## Ge$_3$Si$_2$ (R$\bar{3}$m)
HSEsol results
calculated minimum direct energy gap: 1.316 eV

## CsCl-type nickel monosilicide
DFT (PBE) results
remark: doubtful: it includes the strain energy of another functional's geometry
formation enthalpy: -0.3 eV/atom
expt.: NiSi (Pnma): formation enthalpy = -89.6 kJ/mol (298 K)

## Al$_2$B$_3$N$_4$P (Cm)
rev-vdW-DF2 results
smallest first-neighbour distance of boron: 1.391 angstrom
largest B–ligand distance in the first coordination shell: 1.407 angstrom

## Al$_3$Y$_2$N$_5$ (I4/mmm)
DFT (PBEsol) results
remark: without LO-TO splitting
highest phonon wavenumber at q = 0 (without LO–TO splitting): 854 1/cm